Calculated properties

| Compound | Symmetry | Case | Theory | Remark | ²⁷Al Fermi contact coupling A_iso [MHz] | ²⁷Al dipolar hyperfine coupling b (A_∥ = a_iso + 2b) [MHz] |
|---|---|---|---|---|---|---|
| α-Al2O3 | R-3c | Sc on Al's site, charge +1, spin 1/2, about C1 symmetry, nucleus: Al with 6 O at 1.82 to 2.01 Å, 2.01 Å from the atom with the most spin | r²SCAN on HSE06 geometries | the isotropic part lacks core polarization | -8.27 | 0.51 |
| wurtzite AlN | P63mc | Si on Al's site next to a vacancy of Al, charge 0, spin 1, about C1 symmetry, nucleus: Al with 4 N at 1.87 to 1.89 Å, 3.79 Å from the atom with the most spin, mean of 2 alike | DD-PBE0 on HSE06 geometries | the isotropic part lacks core polarization | -13.9 | 0.55 |